DFT results

* In4Al2N4AsP in Cm: GGA-PBEsol ΔE_mix vs. Cm In2AlN2P and Cm In2AlN2As 2.094 meV atom⁻¹